{"formula": "digallium trisulfide (Ga2S3)", "sg": "#36", "xc": "r2SCAN+rVV10", "electrons' least distance to the next band, among the states near their edge [eV]": 0.33, "electron mass in the lightest direction [mₑ]": 0.23, "electron mass in the heaviest direction [mₑ]": 0.37, "distance from the electrons' edge to the other spin's [eV]": 0.00, "electrons' distance to the next band at their edge [eV]": 0.40, "holes' least distance to the next band, among the states near their edge [eV]": 0.03}